Simulation summary

Cs$_{2}$TlAs(010) in P2$_{1}$/m, 7.5 Å thick film / GGA-PBEsol / E$_{vac}$ − E$_{CBM}$: 1.94 eV
Mg$_{2}$GeSe$_{4}$(101) in I$\bar{4}$2m, 5.2 Å thick film / r²SCAN / E$_{vac}$ − E$_{CBM}$: 3.90 eV
BaMgO$_{2}$(100) in P4/nmm, 11.8 Å thick film / PBEsol+D3 / E$_{vac}$ − E$_{CBM}$: 1.33 eV
cesium ozonide (CsO$_{3}$) in P2$_{1}$/c, (001) facet, 7.7 Å thick film / HSE / E$_{vac}$ − E$_{CBM}$: 3.35 eV
In4AlP5 in I-4m2, (100) surface, 6.1 Å film / HSEsol / E$_{vac}$ − E$_{CBM}$: 4.59 eV
Ga2AlB2As5 in Cm, (010) surface, 5.6 Å film / HSE / E$_{vac}$ − E$_{CBM}$: 4.78 eV
BiSbSe$_{2}$Te in R3m, two-dimensional structure, 2 layers thick / HSE06@PBE / E$_{vac}$ − E$_{CBM}$: 4.56 eV
AlTiTaO$_{6}$(100) in P4$_{2}$nm, 9.2 Å thick film / AM05 / E$_{vac}$ − E$_{CBM}$: 5.14 eV
Cs$_{3}$TaO$_{4}$(100) in I$\bar{4}$2m, 9.2 Å thick film / HSE / E$_{vac}$ − E$_{CBM}$: 1.62 eV
MgHgBeS$_{3}$(11$\bar{2}$0) in P3m1, 5.8 Å thick film / GGA-PBEsol / E$_{vac}$ − E$_{CBM}$: 3.73 eV
SrMgSn(010) in Pnma, 4.9 Å thick film / GGA-PBEsol / E$_{vac}$ − E$_{CBM}$: 2.10 eV
KYTe2 in R-3m, (10-10) surface, 5.1 Å film / DFT-LDA / E$_{vac}$ − E$_{CBM}$: 3.52 eV
CdHgZn$_{3}$Te$_{5}$(11$\bar{2}$0) in R3m, 8.8 Å thick film / r²SCAN / E$_{vac}$ − E$_{CBM}$: 3.71 eV
Rb$_{2}$PdF$_{3}$Cl(110) in Amm2, 5.3 Å thick film / r²SCAN+SOC / E$_{vac}$ − E$_{CBM}$: 3.12 eV
BiGaO$_{3}$(001) in P2$_{1}$/c, 11.3 Å thick film / r²SCAN / E$_{vac}$ − E$_{CBM}$: 2.59 eV
RhClI$_{2}$ in C2/m, two-dimensional structure, 2 layers thick / rVV10 / E$_{vac}$ − E$_{CBM}$: 4.85 eV
Be$_{2}$Zn$_{3}$Se$_{5}$(11$\bar{2}$0) in R3m, 3.8 Å thick film / r²SCAN / E$_{vac}$ − E$_{CBM}$: 2.88 eV
hexagonal YH3O3 in P63/m, (0001) surface, 8.7 Å film / DFT-LDA / E$_{vac}$ − E$_{CBM}$: 1.83 eV
ZnInPS(11$\bar{2}$0) in R3m, 4.0 Å thick film / r²SCAN+D3(BJ) / E$_{vac}$ − E$_{CBM}$: 3.32 eV
CdZn$_{4}$Se$_{4}$Te(11$\bar{2}$0) in R3m, 8.2 Å thick film / SOGGA / E$_{vac}$ − E$_{CBM}$: 3.88 eV
NaGeP(11$\bar{2}$0) in P6$_{3}$mc, 7.2 Å thick film / HSE / E$_{vac}$ − E$_{CBM}$: 2.90 eV
InAlSe$_{2}$(100) in P$\bar{1}$, 9.9 Å thick film / GGA-PBEsol / E$_{vac}$ − E$_{CBM}$: 3.74 eV
InSe$_{2}$ in C2/m, two-dimensional structure, 2 layers thick / HLE16 / E$_{vac}$ − E$_{CBM}$: 6.22 eV
PbSnS2 in C2/m, (010) surface, 4.1 Å film / GGA-PBEsol / E$_{vac}$ − E$_{CBM}$: 3.32 eV